{"formula": "Rb2SbF5", "sg": "Cmcm, #63", "xc": "DFT-r2SCAN", "formation energy [eV per atom]": -2.83}
{"formula": "YSe2S", "sg": "Cmcm, #63", "xc": "r2SCAN+rVV10", "formation energy [eV per atom]": -1.48}
{"formula": "PoS2", "sg": "P-3m1, #164", "xc": "r2SCAN+D4", "formation energy [eV per atom]": -0.07}
{"formula": "Nb4TcSb", "sg": "P3m1, #156", "xc": "DFT-PBEsol", "formation energy [eV per atom]": -0.14}
{"formula": "Ca(BF4)2", "sg": "I4/m", "xc": "r2SCAN+rVV10", "formation energy [eV per atom]": -3.46}
{"formula": "MoBeB4", "sg": "P6/mmm", "xc": "DFT-PBE", "formation energy [eV per atom]": -0.10}
{"formula": "Ba4SnS4F4", "sg": "I-42m, #121", "xc": "DFT-r2SCAN", "formation energy [eV per atom]": -2.80}
{"formula": "NdAl3(BO3)4", "sg": "R32, #155", "xc": "DFT-r2SCAN", "formation energy [eV per atom]": -3.07}
{"formula": "MgNiZnAl", "sg": "F-43m, #216", "xc": "DFT-r2SCAN", "formation energy [eV per atom]": -0.15}
{"formula": "Mo3B", "sg": "Cmcm, #63", "xc": "DFT-PBEsol", "formation energy [eV per atom]": -0.26}
{"formula": "Li3Al2", "sg": "R-3m, #166", "xc": "rev-vdW-DF2", "formation energy [eV per atom]": -0.20}
{"formula": "Tl2BrCl", "sg": "Fm-3m", "xc": "r2SCAN+rVV10", "formation energy [eV per atom]": -1.08}
{"formula": "Lu2PtZn", "sg": "Fm-3m, #225", "xc": "DFT-r2SCAN", "formation energy [eV per atom]": -0.89}
{"formula": "Na2ZnSb4", "sg": "I-42d, #122", "xc": "DFT-PBE", "formation energy [eV per atom]": -0.20}
{"formula": "SnPO3F", "sg": "P-3, #147", "xc": "r2SCAN+rVV10", "formation energy [eV per atom]": -2.20}
{"formula": "Cs4Br3F2", "sg": "P-1", "xc": "rev-vdW-DF2", "formation energy [eV per atom]": -1.97}
{"formula": "InS", "sg": "Pnnm, #58", "experimental value": "formation enthalpy = -138.1 kJ/mol (298.15 K)", "xc": "DFT-r2SCAN", "formation energy [eV per atom]": -0.71}
{"formula": "SrOsCdH6", "sg": "F-43m", "xc": "DFT-r2SCAN", "formation energy [eV per atom]": -0.33}
{"formula": "PbTeO3", "sg": "P21/c, #14", "xc": "DFT-r2SCAN", "formation energy [eV per atom]": -1.18}
{"formula": "Pt5ZnAs", "sg": "P4/mmm, #123", "xc": "DFT-r2SCAN", "formation energy [eV per atom]": -0.35}
{"formula": "LiTaRu2", "sg": "Fm-3m", "xc": "DFT-r2SCAN", "formation energy [eV per atom]": -0.21}
{"formula": "In2(NO2)Cl5", "sg": "P1, #1", "xc": "rev-vdW-DF2", "formation energy [eV per atom]": -0.98}
{"formula": "Li4Al4Si3", "sg": "Immm, #71", "xc": "DFT-PBEsol", "formation energy [eV per atom]": -0.08}
{"formula": "RbAuTe", "sg": "Pmma, #51", "xc": "DFT-r2SCAN", "formation energy [eV per atom]": -0.78}